| crystal | symmetry | theory | remark | enthalpy of formation [eV/atom] |
|---|---|---|---|---|
| SnPtRh2 | P4/mmm | N12 | - | -0.4 |
| AuPtBaGe2 | I-4m2 | r²SCAN+SOC | - | -0.6 |
| TiPbLa2O6 | R-3 | r2SCAN | - | -3.1 |
| HfGeP | P4/nmm | vdW-DF-cx | doubtful: it includes the strain energy of another functional's geometry | -0.8 |
| ZrSeH2 | R3m | RPA@r²SCAN | - | -0.9 |
| sulvanite-type Cu3VTe4 | P-43m | vdW-DF | - | -0.2 |
| Sc4Sb3Se | Cmmm | r2SCAN | - | -1.3 |
| PtTi2S3Se3 | P3m1 | LDA | doubtful: it includes the strain energy of another functional's geometry | -1.0 |
| PtMg2SrGe | I4mm | HSE06 | - | -0.7 |
| Al2SiS | I-42d | PBEsol | - | -0.3 |
| BeSr2P2 | Cmc2_1 | LDA | doubtful: it includes the strain energy of another functional's geometry | -0.9 |
| AgCu2AsTe4 | I-42m | r2SCAN | - | -0.1 |
| Au2Cs4PSb | Amm2 | r2SCAN | - | -0.6 |
| BeC2 | P4_2/mnm | LDA | - | 0.9 |
| BiRbS2 | R-3m | rSCAN | - | -0.9 |
| InCd2AgSe2S2 | Fmm2 | PET-OMat-S+D3(BJ) (machine-learned potential) | - | -0.5 |
| AlRh2W | P4/mmm | PBEsol | - | -0.6 |
| Cs4TeSeS4 | Cm | LDA | - | -0.9 |
| HfY3O | Pm-3m | HSE06 | doubtful: it includes the strain energy of another functional's geometry | -1.0 |
| Cu2ZnSnS2Se2 | Fmm2 | LDA | - | -0.5 |
| Zr5HfN6 | P4/mmm | LDA | - | -2.2 |
| LaIr2B2N | I4/mmm | LDA | - | -1.1 |
| Bi3Al5Se3 | Pmm2 | HSE06 | - | -0.4 |
| PtMo | Amm2 | HSE06 | - | -0.3 |
| BaSrGa2Sn2 | P4mm | HSE06 | - | -0.4 |
| Y2Ni2Cu | Immm | HSE06 | - | -0.4 |
| TlSrCsCl6 | P312 | MACE-MPA-0 (machine-learned potential) | - | -1.7 |
| AuLaTe | P4/nmm | PBEsol | - | -1.1 |
| Cu2Sc | P6/mmm | LDA | - | -0.2 |
| Re3Nb2 | C2/m | RPA@r²SCAN | - | -0.1 |
| ordered GaP0.5As0.5 | C2/m | PBEsol | - | -0.2 |
| ScCoZn | Imma | PET-OMat-S (machine-learned potential) | - | -0.3 |